{"compound": "In4GeTe4", "space_group": "I-43m, No. 217", "method": "r2SCAN+rVV10", "density [g/cm3]": 5.32, "decomposition energy ΔEd (compound minus competing phases) [meV per atom]": 32, "cohesion energy [eV atom⁻¹]": 3.10}
{"compound": "ScIr3Ga2 (111) surface", "space_group": "Cmmm, No. 65", "method": "r2SCAN", "surface energy per unit area [J/m^2]": 1.83}